First-principles data

Calculations on SnCd4SeTe4 (space group R3m) with r2SCAN yield a ρ_calc of 5.386 g/cc, an average nearest-neighbor distance of 2.812 Å, a cell length a of 4.566 Å, a unit-cell edge length c of 59.33 Å and an avg. NN distance at the Sn site (4 neighbors) of 3.115 Å.